PbTeO3 in C2/c, no. 15, (100) surface plane by DFT (r2SCAN) => surface energy σ 0.22 J/m^2
BaTh5P6 in P-3m1 by DFT (r2SCAN) => magnetic moment 0.00 μ_B/atom
Sr2Ru2Al2B in I4/mmm, no. 139, (001) surface plane by DFT (r2SCAN) => work function 2.49 eV
orthorhombic perovskite ScAlO3, interstitial Cl by r²SCAN, against HSE06's band edges => donor transition level below the conduction band minimum 3.66 eV, acceptor level above the VBM 2.92 eV, depth of the deepest CTL from the closest band edge 2.92 eV
Zn8I2O15 in P-31m, no. 162 by DFT (r2SCAN) => volume per atom 10.6 A^3/atom
VO(AsO4) in Cc, no. 9 by r²SCAN+rVV10 => formation energy per atom -1.91 eV per atom
BaSr2Ca2Si2N6 in C2/c, no. 15 by DFT (r2SCAN) => ε_∞ (r2SCAN) 5.03
V5B12 in R-3m, (0001) surface by DFT (r2SCAN) => work function 2.22 eV
Ta3Mo3N4 in P4mm, no. 99 by DFT (r2SCAN) => shear modulus μ 180 GPa, tensile modulus 457 GPa
Mg3In2SnTe8 in P-4 by r²SCAN+rVV10 => magnetic moment 0.00 μ_B/atom
Li2Sr3Mg2Al2N6 in Cm, no. 8 by hybrid DFT (HSE06) => calculated E_g^dir 3.28 eV, calculated band gap with SOC 3.13 eV
Ni3In2Ga in P6/mmm, no. 191 by a learned potential, on a structure that the potential relaxed and DFT didn't => MLIP-relaxed volume (no DFT relaxation) 16.07 A^3/atom, MLIP formation energy (MLIP-relaxed structure, no DFT relaxation) -0.270 eV per atom, energy relative to competing phases from a machine-learning potential, on a geometry optimized with the potential but not with DFT 65 meV/atom